Computed values

Within rev-vdW-DF2, the transition state for diffusion of B into the Ni-terminated δ-Ni2Si(100) surface (b shortest, c longest axis, 1.9 B atoms/nm², between the most stable site up to 2.15 Å below the surface and the most stable one 2.15–4.3 Å below) (remark: a whole plane shifted sideways, so it may depend on the slab's size) is found to have a vibrational frequency of B in the fixed host (lower of two modes across the path) of 431 cm⁻¹ and a vibrational frequency of B in the fixed host (higher of two modes across the path) of 799 cm⁻¹.
Within rev-vdW-DF2, B(ads) on the Mo (100) facet (most favorable site, 1.3 B atoms nm⁻²) is found to have a vibrational frequency of B in the fixed host (lowest of three modes) of 483 cm⁻¹, a vibrational frequency of B in the fixed host (middle of three modes) of 488 cm⁻¹ and a vibrational frequency of B in the fixed host (highest of three modes) of 528 cm⁻¹.